Calculated properties

YTi₂TaO₈ in I-4m2, #119 by r2SCAN => hole mass (harmonic mean over directions) 4.986 m_e
CsRbSe in F-43m by PBEsol (remark: doubtful) => hole mass (harmonic mean over directions) 2.024 m_e
Cs₂LiInCl₆ in P-3m1, #164 by r²SCAN-L => hole mass (harmonic mean over directions) 1.966 m_e
ScInAl₂N₄ in C2/m, #12 by LAK (remark: doubtful) => hole mass (harmonic mean over directions) 0.600 m_e